r²SCAN+rVV10 gives Cr4Zr3Se12 (space group P-3m1) (remark: the magnetic order is undecided) a largest atomic moment of 2.98 μB, a magnetisation of 0.32 T and a lead of parallel spins over the best other order of 0.0 meV per magnetic atom.

r²SCAN+rVV10 gives AgK5O2S (space group P4/mmm, No. 123) a volume of 27.0 Å³ per atom.

DFT-HSE06 gives CsSrFe3O6 (space group P21) a volume of 18.4 Å³ per atom.

DFT-r2SCAN predicts that O5Ru2 (space group Cmmm, No. 65) has a density of 5.31 g/cm³, an energy above competing phases of 107 meV/atom, a cohesive energy of 4.75 eV/atom and a states at Fermi level of 0.38 per eV per atom.